{"formula": "monoclinic FeAs4", "sg": "C2/c", "xc": "DFT (PBEsol)", "energy of formation [eV/atom]": -0.13}
{"formula": "trigonal HfTi2C3", "sg": "P-3m1", "xc": "MACE-MPA-0 (machine-learned potential)", "shear modulus (Hill average) [GPa]": 189.8, "Young's modulus (Hill average) [GPa]": 455.4, "elastic constant C11 [GPa]": 488.6, "elastic constant C12 [GPa]": 117.2, "elastic constant C13 [GPa]": 140.7, "elastic constant C33 [GPa]": 503.2}
{"formula": "hexagonal ScCu2N2I", "sg": "P-6m2", "case": "neutral Sc vacancy (V(Sc)), 24-atom simulation cell, with respect to the elemental phases", "xc": "rev-vdW-DF2", "remark": "doubtful: a reported test of magnetic order or of stability may not show what is said of it", "defect formation energy [eV]": 4.11}
{"formula": "diamond-cubic germanium", "sg": "Fd-3m", "case": "(1 1 1) surface, d_slab = 19.7 Å, hydrogen termination", "xc": "DFT (PBE)", "remark": "doubtful: it includes the strain energy of another functional's geometry", "surface energy relative to the bulk and H2 molecules [J/m²]": 0.207}
{"formula": "rhombohedral ordered MgS0.25Se0.75", "sg": "R3m", "case": "(11-20) surface, film thickness 8.2 Å", "xc": "hybrid DFT (HSE06)", "computed smallest direct gap [eV]": 3.978}
{"formula": "Cd3SSe2", "sg": "Cm", "case": "neutral Cd vacancy (site 6 of 6), 36-atom cell, from the pure elements", "xc": "DFT (PBEsol)", "remark": "doubtful", "defect formation energy [eV]": 3.57}
{"formula": "fluorite-type Al2Cu", "sg": "Fm-3m", "case": "Sn substituting for Al, 1 in 16", "xc": "SCAN", "remark": "doubtful: it includes the strain energy of another functional's geometry", "substitution energy [eV]": 0.59}
{"formula": "CsCl-type FeTi", "lab value": "Debye temperature = 529 K (CsCl type, Mossbauer lattice temperature from 78-295 K slope, bare Fe atom mass assumed, 57Fe Mossbauer recoil-free fraction)", "xc": "PET-OMat-S (machine-learned potential)", "longitudinal speed of sound in a polycrystal [km/s]": 6.791, "transverse speed of sound in a polycrystal [km/s]": 3.745, "elastic Debye temperature [K]": 530.0}